Simulation summary

[r2SCAN] monoclinic F6InKRb2: mean Bader charge on rubidium atoms = 0.91 e, mean Bader charge on potassium atoms = 0.89 e, mean Bader charge on indium atoms = 2.17 e, mean Bader charge on fluorine atoms = -0.81 e
[r2SCAN] Hf2Ir5Sn [Pbam, No. 55]: mean Bader charge on hafnium atoms = 1.88 e, mean Bader charge on iridium atoms = -0.89 e, mean Bader charge on tin atoms = 0.67 e
[r2SCAN] Mo5Nb2Ta [I4/mmm, No. 139]: mean Bader charge on tantalum atoms = 0.57 e, mean Bader charge on niobium atoms = 0.60 e, mean Bader charge on molybdenum atoms = -0.35 e
[r2SCAN] Hf6PtAu [Pm-3]: mean Bader charge on hafnium atoms = 0.82 e, mean Bader charge on platinum atoms = -2.63 e, mean Bader charge on gold atoms = -2.32 e
[r2SCAN+rVV10] C9H6N3O7Tb [P-1, No. 2]: mean Bader charge on terbium atoms = 2.29 e, mean Bader charge on carbon atoms = 0.82 e, mean Bader charge on oxygen atoms = -1.27 e, mean Bader charge on nitrogen atoms = -0.99 e, mean Bader charge on hydrogen atoms = 0.36 e
[r2SCAN+rVV10] Br6CaCsY [P-31c, No. 163]: mean Bader charge on cesium atoms = 0.88 e, mean Bader charge on calcium atoms = 1.56 e, mean Bader charge on yttrium atoms = 2.10 e, mean Bader charge on bromine atoms = -0.76 e
[r2SCAN] Al2GaHf3NiPt2 [Amm2, No. 38]: mean Bader charge on hafnium atoms = 1.74 e, mean Bader charge on nickel atoms = -2.47 e, mean Bader charge on platinum atoms = -2.74 e, mean Bader charge on gallium atoms = -0.19 e, mean Bader charge on aluminum atoms = 1.46 e
[r2SCAN] La4Pd5Pt2 [P2/m]: mean Bader charge on lanthanum atoms = 1.56 e, mean Bader charge on palladium atoms = -0.78 e, mean Bader charge on platinum atoms = -1.19 e
[r2SCAN] Fe4HfZn [F-43m, No. 216]: mean Bader charge on hafnium atoms = 1.47 e, mean Bader charge on iron atoms = -0.36 e, mean Bader charge on zinc atoms = -0.05 e
[r2SCAN] F4Pt [P212121, No. 19]: mean Bader charge on platinum atoms = 2.05 e, mean Bader charge on fluorine atoms = -0.51 e
[r2SCAN] PdSn5As4 [I4/mmm]: mean Bader charge on palladium atoms = -0.63 e, mean Bader charge on tin atoms = 0.72 e, mean Bader charge on arsenic atoms = -0.74 e
[r2SCAN] Li6O4Zn [P42/nmc, No. 137]: mean Bader charge on lithium atoms = 0.87 e, mean Bader charge on zinc atoms = 1.17 e, mean Bader charge on oxygen atoms = -1.61 e
[r2SCAN+U] CaCs2O7U2 [I4/mmm, No. 139]: mean Bader charge on cesium atoms = 0.84 e, mean Bader charge on calcium atoms = 1.68 e, mean Bader charge on uranium atoms = 2.80 e, mean Bader charge on oxygen atoms = -1.28 e
[r2SCAN] Ca3Pd3Zn2 [Cmcm, No. 63]: mean Bader charge on calcium atoms = 1.36 e, mean Bader charge on palladium atoms = -1.29 e, mean Bader charge on zinc atoms = -0.11 e
[r2SCAN] CuY2Zn16 [R3m, No. 160]: mean Bader charge on yttrium atoms = 1.63 e, mean Bader charge on copper atoms = -0.28 e, mean Bader charge on zinc atoms = -0.19 e
[r2SCAN] Ga9Ir2Sr3 [Immm, No. 71]: mean Bader charge on strontium atoms = 1.35 e, mean Bader charge on iridium atoms = -1.35 e, mean Bader charge on gallium atoms = -0.15 e
[r2SCAN+rVV10] CaInS4Yb [Pnma, No. 62]: mean Bader charge on calcium atoms = 1.55 e, mean Bader charge on ytterbium atoms = 1.89 e, mean Bader charge on indium atoms = 1.33 e, mean Bader charge on sulfur atoms = -1.19 e
[r2SCAN+rVV10] Ce2Cs3LaTe6 [C2/m, No. 12]: mean Bader charge on cesium atoms = 0.76 e, mean Bader charge on lanthanum atoms = 1.77 e, mean Bader charge on cerium atoms = 1.73 e, mean Bader charge on tellurium atoms = -1.25 e
[r2SCAN] Au8CaPd4 [I4/mmm, No. 139]: mean Bader charge on calcium atoms = 1.54 e, mean Bader charge on palladium atoms = -0.02 e, mean Bader charge on gold atoms = -0.18 e
[r2SCAN] Ag5Au2 [C2/c, No. 15]: mean Bader charge on silver atoms = 0.12 e, mean Bader charge on gold atoms = -0.30 e
[r2SCAN+U+rVV10] CoF11Rh2 [Iba2, No. 45]: mean Bader charge on cobalt atoms = 1.68 e, mean Bader charge on rhodium atoms = 2.15 e, mean Bader charge on fluorine atoms = -0.54 e
[r2SCAN+U+rVV10] MnHCO3 [P21/c, No. 14]: mean Bader charge on manganese atoms = 1.58 e, mean Bader charge on hydrogen atoms = 0.60 e, mean Bader charge on carbon atoms = 1.75 e, mean Bader charge on oxygen atoms = -1.31 e
[r2SCAN] InIr2SiSr2 [P4mm, No. 99]: mean Bader charge on strontium atoms = 1.30 e, mean Bader charge on iridium atoms = -1.32 e, mean Bader charge on indium atoms = -0.37 e, mean Bader charge on silicon atoms = 0.42 e
[r2SCAN] Pt9Ti2Zn [P4/mmm, No. 123]: mean Bader charge on titanium atoms = 1.70 e, mean Bader charge on platinum atoms = -0.46 e, mean Bader charge on zinc atoms = 0.76 e